Simulation summary

crystal & symmetry & case & functional & remark & log10 of the vacancies per host atom needed to trap half of the P (100 °C) & log10 of the vacancies per host atom needed to trap half of the P (400 °C) & log10 of the vacancies per host atom needed to trap half of the P (800 °C) \\
\hline
Al3Sc & Pm-3m & P trapped at a vacancy of Sc & r²SCAN & not checked against measurements & -18.9 & -10.8 & -7.0 \\
orthorhombic nickel monosilicide & Pnma & phosphorus trapped by the silicon vacancy & RPBE on rescaled r2SCAN geometries & not checked against measurements & -52.2 & -29.1 & -18.4 \\
cubic iridium & Fm3̄m & P–vacancy complex & r2SCAN+rVV10 on rescaled r2SCAN geometries & not checked against measurements; the small cell strains the interstitial, raising its energy & -55.5 & -31.8 & -20.8 \\